{"compound": "sodium aluminum chromium oxide Na2AlCrO4", "space_group": "Pmc21, no. 26", "method": "DFT-PBE", "ρ [g/cm3]": 3.85, "energy relative to competing phases [meV/atom]": 64, "E_coh [eV atom⁻¹]": 4.95}
{"compound": "rubidium aluminum molybdenum iodide RbAlMoI7", "space_group": "P21, no. 4", "method": "r2SCAN+rVV10", "magnetic moment [μ_B/atom]": 0.00}
{"compound": "Mn-Ni-Al compound Mn3Ni2Al", "space_group": "P4/mmm, no. 123", "method": "DFT-r2SCAN", "magnetic moment [μ_B/atom]": 0.82}
{"compound": "RbAcS2", "space_group": "R-3m", "method": "derived from G0W0 with the Bethe-Salpeter equation (from r2SCAN)", "calculated optical bandgap mismatch relative to a target of 3.9 eV [eV]": 0.11}
{"compound": "hafnium iridium carbide Hf5Ir3C", "space_group": "P63/mcm, no. 193", "method": "DFT-r2SCAN", "volume [Å³/atom]": 17.0}
{"compound": "fergusonite yttrium niobate", "space_group": "C2/c, no. 15", "method": "DFT-r2SCAN", "r2SCAN electronic dielectric constant": 4.47}
{"compound": "calcium cadmium arsenide CaCd2As2", "space_group": "P-3m1, no. 164", "method": "r2SCAN+rVV10", "shear modulus of elasticity [GPa]": 34, "modulus of elasticity in tension [GPa]": 85}
{"compound": "Na4Mn4P3N", "space_group": "Pmmn", "method": "DFT-r2SCAN", "magnetic moment [μ_B/atom]": 0.00}
{"compound": "scandium chromium boride ScCr2B4", "space_group": "Immm, no. 71", "method": "DFT-r2SCAN", "largest atom-resolved magnetic moment [μ_B]": 2.10, "spontaneous magnetization [T]": 0.00, "magnitude of the spin polarization at the Fermi level [%]": 0.0, "ferromagnetic stabilization energy relative to the lowest competing magnetic order [meV per magnetic atom]": -99}
{"compound": "chromium niobium fluoride CrNbF6", "space_group": "I4/mmm, no. 139", "method": "DFT-PBE", "magnetic moment [μ_B/atom]": 0.00}
{"compound": "Sr2YSbO6", "space_group": "P21/c", "method": "DFT-PBE", "volume [Å³/atom]": 14.4}
{"compound": "NaBiS2", "space_group": "C2", "method": "HSE06+D3", "volume [Å³/atom]": 22.5}
{"compound": "Ca-Pt-Be compound CaPtBe2", "space_group": "R-3m, no. 166", "method": "DFT-r2SCAN", "shear modulus of elasticity [GPa]": 37, "modulus of elasticity in tension [GPa]": 97}
{"compound": "silver nickel fluoride AgNi2F6", "space_group": "P21/c, no. 14", "method": "r2SCAN+rVV10", "magnetic moment [μ_B/atom]": 0.00}
{"compound": "Zn2SiS4", "space_group": "P-42m, no. 111", "method": "r2SCANh", "ΔEf [eV atom⁻¹]": -0.89}
{"compound": "Ca2Be4Ge3B6", "space_group": "P4/mmm", "method": "DFT-PBE", "magnetic moment [μ_B/atom]": 0.00}
{"compound": "MnThTe3", "space_group": "Cmcm", "method": "DFT-r2SCAN", "calculated VBM–CBM gap [eV]": 0.44}
{"compound": "thallium copper tin selenide Tl2Cu2SnSe4", "space_group": "Ibam, no. 72", "method": "r2SCAN+rVV10", "magnetic moment [μ_B/atom]": 0.00}
{"compound": "CdI2-type hafnium disulfide", "method": "r2SCAN+rVV10", "ρ [g/cm3]": 6.00, "E_coh [eV atom⁻¹]": 6.09, "experiment": "density = 6.03 g/cm³"}
{"compound": "Ba2AgIO6", "space_group": "Fm-3m, no. 225", "method": "DFT-PBE", "volume [Å³/atom]": 15.6}
{"compound": "hexagonal gadolinium oxide", "method": "DFT-HSE06", "largest atom-resolved magnetic moment [μ_B]": 6.85, "spontaneous magnetization [T]": 0.00, "ferromagnetic stabilization energy relative to the lowest competing magnetic order [meV per magnetic atom]": -3}
{"compound": "nickel cobalt telluride NiCoTe4", "space_group": "P2/m, no. 10", "method": "r2SCAN+rVV10", "magnetic moment [μ_B/atom]": 0.00}
{"compound": "Ta2MnCo5B2", "space_group": "P4/mbm", "method": "DFT-PBE", "magnetic moment [μ_B/atom]": 0.46}
{"compound": "scandium tin sulfide Sc5SnS4", "space_group": "R-3m, no. 166", "method": "DFT-PBE", "ρ [g/cm3]": 4.10, "energy relative to competing phases [meV/atom]": 26, "E_coh [eV atom⁻¹]": 5.23, "electronic DOS g(EF) [per eV per atom]": 0.57}
{"compound": "BaNiF4", "space_group": "Cmc21", "method": "DFT-r2SCAN", "ρ [g/cm3]": 5.21, "energy relative to competing phases [meV/atom]": 1, "E_coh [eV atom⁻¹]": 4.94}
{"compound": "strontium tantalum vanadium oxide Sr3Ta2V2O12", "space_group": "P4/mmm, no. 123", "method": "r2SCAN+U", "ρ [g/cm3]": 6.43, "energy relative to competing phases [meV/atom]": 39, "electronic DOS g(EF) [per eV per atom]": 0.14}
{"compound": "scandium cobalt silicide ScCoSi", "space_group": "P-62m, no. 189", "system": "NM calculation", "method": "DFT-r2SCAN", "ρ [g/cm3]": 5.16, "E_coh [eV atom⁻¹]": 5.08, "electronic DOS g(EF) [per eV per atom]": 0.765}
{"compound": "sodium copper manganese telluride NaCuMnTe2", "space_group": "R3m, no. 160", "method": "DFT-r2SCAN", "ΔEf [eV atom⁻¹]": -0.60}
{"compound": "Au-Zn-Al compound Au2ZnAl", "space_group": "P4/mmm, no. 123", "method": "DFT-PBE", "ρ [g/cm3]": 10.71, "energy relative to competing phases [meV/atom]": 143, "E_coh [eV atom⁻¹]": 2.83, "electronic DOS g(EF) [per eV per atom]": 0.30}
{"compound": "rubidium lithium beryllium fluoride RbLiBeF4", "space_group": "P31c, no. 159", "method": "DD-r2SCANH with spin-orbit coupling", "calculated VBM–CBM gap [eV]": 13.40}
{"compound": "rhenium beryllium boride Re6BeB2", "space_group": "Pbcn, no. 60", "method": "DFT-r2SCAN", "ρ [g/cm3]": 18.16, "energy relative to competing phases [meV/atom]": 22, "E_coh [eV atom⁻¹]": 7.09, "electronic DOS g(EF) [per eV per atom]": 0.44}
{"compound": "Cs2ZrF6 (cesium hexafluorozirconate)", "space_group": "P-3m1, no. 164", "method": "diffusion Monte Carlo on cohesion (with LDA's fixed nodes)", "DMC atomization energy per atom [eV atom⁻¹]": 5.18}